Calculated properties

Task: estimate the r2SCAN result for Re2Yb (P6_3/mmc) (remark: metallic, and in good metals electrons carry most of the heat).
Answer: K/G 3.38, P-wave velocity VP 4.17 km s⁻¹, vt 1.92 km s⁻¹, average sound velocity 2.16 km s⁻¹, Debye temperature θD 246 K and minimum lattice contribution to the thermal conductivity 0.65 W m⁻¹ K⁻¹